DFT results

## TiNbN3 (Cmcm)
r2SCAN meta-GGA results
ΔE_f: -1.30 eV per atom

## CrVBO4 (Pnma)
r2SCAN meta-GGA results
ΔE_f: -2.46 eV per atom

## BaSiN2 (C2/c)
r2SCAN+rVV10 results
ΔE_f: -1.30 eV per atom

## Cu2Mn3F10 (P-1)
r2SCAN+U results
ΔE_f: -2.50 eV per atom

## V4MnB2P (I4/mcm)
r2SCAN meta-GGA results
ΔE_f: -0.83 eV per atom

## CuPtF6 (P-1)
r2SCAN+rVV10 results
ΔE_f: -1.68 eV per atom

## Ga2HfS4 (P3m1)
r2SCAN+rVV10 results
ΔE_f: -1.21 eV per atom

## Rb2K2PtSe5 (Pmma)
r2SCAN+rVV10 results
ΔE_f: -0.99 eV per atom

## Yb2Pt (Fddd)
GGA-PBE results
ΔE_f: -0.79 eV per atom

## LiMnAs (P4/nmm)
HSE06 hybrid DFT results
ΔE_f: -0.70 eV per atom

## Cs2YCuSb2 (P-4m2)
r2SCAN meta-GGA results
ΔE_f: -0.67 eV per atom

## La2TaSbO8 (I-4)
HSE06 hybrid DFT results
ΔE_f: -2.86 eV per atom